[DFT-r2SCAN] 4H-SiC in P63mc, no. 186, tungsten interstitial, net spin 0 μB at charge +2 and 1 μB at charge +1 (remark: such barriers missed their lab check, and real ones can be far lower): Marcus capture barrier (electron capture at charge +2) = 1.01 eV, classical capture barrier from the configuration-coordinate curves (hole capture at charge +1) = 0.26 eV, Marcus capture barrier (hole capture at charge +1) = 0.12 eV
[HISS] monoclinic HfO2, aluminum-for-hafnium substitution, net spin 1 μB at charge 0 and 0 μB at charge -1 (remark: the same atoms are lower as another defect; the carrier changes its orbital on the way; the host also self-traps holes; such barriers missed their lab check, and real ones can be far lower): Marcus capture barrier (hole capture at charge -1) = 0.00 eV
[DD-r²SCAN] wurtzite GaN in P63mc, no. 186, iridium interstitial, net spin 0 μB at charge +1 and 1 μB at charge 0 (remark: a lower electronic state was found; such barriers missed their lab check, and real ones can be far lower): Marcus capture barrier (hole capture at charge 0) = 0.39 eV
[DFT-HSE06] c-In2O3, nickel-for-indium substitution, on the In site with 6 O neighbours at a mean 2.18 Å, net spin 1 μB at charge 0 and 2 μB at charge -1 (remark: the host also self-traps holes; such barriers missed their lab check, and real ones can be far lower): Marcus capture barrier (hole capture at charge -1) = 0.03 eV
[DFT-HSE06] alpha-quartz SiO2, platinum-for-silicon substitution, net spin 2 μB at charge 0 and 1 μB at charge -1 (remark: one vibration describes it poorly; such barriers missed their lab check, and real ones can be far lower): Marcus capture barrier (hole capture at charge -1) = 1.35 eV
[DFT-r2SCAN] m-ZrO2, rhodium-for-zirconium substitution, net spin 1 μB at charge -4 and 0 μB at charge -5, in a metastable form at charge -4 (remark: one charge is never the lowest (negative U); it has rearranged away from the named sites; a lower electronic state was found; one vibration describes it poorly; the carrier changes its orbital on the way; the host also self-traps holes; such barriers missed their lab check, and real ones can be far lower): Marcus capture barrier (hole capture at charge -5) = 1.15 eV
[HISS] diamond cubic Si in Fd-3m, no. 227, substitutional manganese atom, net spin 2 μB at charge +1 and 3 μB at charge 0 (remark: may be a broken-symmetry spin state; the carrier changes its orbital on the way; such barriers missed their lab check, and real ones can be far lower): Marcus capture barrier (electron capture at charge +1) = 1.56 eV, Marcus capture barrier (hole capture at charge 0) = 0.16 eV
[HISS] ZnGaInO4 in P2/m, no. 10, lithium-for-zinc substitution, with its cations ordered, net spin 1 μB at charge 0 and 0 μB at charge -1 (remark: from an extrapolated curve; such barriers missed their lab check, and real ones can be far lower): Marcus capture barrier (electron capture at charge 0) = 0.27 eV, classical capture barrier from the configuration-coordinate curves (hole capture at charge -1) = 0.03 eV, Marcus capture barrier (hole capture at charge -1) = 0.02 eV
[DD-r²SCAN] alpha-Al2O3 in R-3c, no. 167, native oxygen interstitial, net spin 1 μB at charge +1 and 0 μB at charge 0 (remark: the carrier changes its orbital on the way; such barriers missed their lab check, and real ones can be far lower): Marcus capture barrier (hole capture at charge 0) = 0.02 eV
[DD-r²SCAN] diamond-cubic Ge in Fd-3m, N on Ge's site, net spin 0 μB at charge +1 and 1 μB at charge 0 (remark: such barriers missed their lab check, and real ones can be far lower): Marcus capture barrier (electron capture at charge +1) = 1.81 eV, classical capture barrier from the configuration-coordinate curves (hole capture at charge 0) = 0.26 eV, Marcus capture barrier (hole capture at charge 0) = 0.29 eV
[DFT-r2SCAN] HfZrO4 in Pc, W on Hf's site, net spin 2 μB at charge 0 and 3 μB at charge -1 (remark: the host also self-traps holes; from an extrapolated curve; such barriers missed their lab check, and real ones can be far lower): Marcus capture barrier (hole capture at charge -1) = 1.65 eV
[HISS] HfSiO4 in I41/amd, vacancy of Si, net spin 2 μB at charge -2 and 1 μB at charge -3 (remark: one charge is never the lowest (negative U); the spin is unsure; such barriers missed their lab check, and real ones can be far lower): Marcus capture barrier (electron capture at charge -2) = 1.26 eV, Marcus capture barrier (hole capture at charge -3) = 0.43 eV
[HISS] B4 ZnO, oxygen vacancy adjacent to an oxygen vacancy, net spin 1 μB at charge +3 and 0 μB at charge +2 (remark: one charge is never the lowest (negative U); the pair isn't bound at some charges; such barriers missed their lab check, and real ones can be far lower): Marcus capture barrier (electron capture at charge +3) = 0.30 eV, classical capture barrier from the configuration-coordinate curves (hole capture at charge +2) = 0.01 eV, Marcus capture barrier (hole capture at charge +2) = 0.01 eV
[HISS] zinc-blende InP in F-43m, Si on P's site, net spin 1 μB at charge 0 and 0 μB at charge -1 (remark: from an extrapolated curve; such barriers missed their lab check, and real ones can be far lower): Marcus capture barrier (electron capture at charge 0) = 1.52 eV, classical capture barrier from the configuration-coordinate curves (hole capture at charge -1) = 0.02 eV, Marcus capture barrier (hole capture at charge -1) = 0.00 eV
[DFT-HSE06] C in Fd-3m, no. 227, substitutional beryllium atom, net spin 2 μB at charge 0 and 1 μB at charge -1 (remark: the spin is unsure; the carrier changes its orbital on the way; such barriers missed their lab check, and real ones can be far lower): Marcus capture barrier (hole capture at charge -1) = 0.66 eV
[HISS] zinc-blende SiGe in F-43m, Pt on Si's site, an ordered alloy, net spin 2 μB at charge 0 and 1 μB at charge -1 (remark: the same atoms are lower as another defect; the spin is unsure; a lower electronic state was found; such barriers missed their lab check, and real ones can be far lower): Marcus capture barrier (electron capture at charge 0) = 0.17 eV, Marcus capture barrier (hole capture at charge -1) = 0.53 eV